According to PBEsol, Hg4SiGe3Te4 in P3m1 (-0.75% biaxial strain in the (0001) plane) has a density of states within about 0.4 eV of the Fermi energy of 0.320 states/eV per atom, an E(ε) − E(0) of 0.580 meV/atom and a half-trace of the in-plane stress tensor (compression negative) of -0.407 GPa. According to PBEsol, K2CdTe2 (potassium cadmium telluride) in Ibam, orthorhombic (remark: without LO-TO splitting) has a highest optical phonon frequency at Γ of 160 cm⁻¹. According to vdW-DF, Mg2Pd3Sb (magnesium palladium antimonide) in P-3m1, trigonal ((0001) biaxial strain, ε = +2.4%) has a V/N of 18.6 Å³/atom. According to HSE06, TiSi3C4 in Amm2, orthorhombic (uniaxially strained by +2.25% along [010]) (remark: doubtful: the k-points may have missed a band edge, or a crossing of bands) has a calculated E_gap of 2.38 eV.